| crystal | symmetry | theory | calculated energy gap [eV] |
|---|---|---|---|
| K2CaH4 | I4/mmm | HSE06@PBE | 4.65 |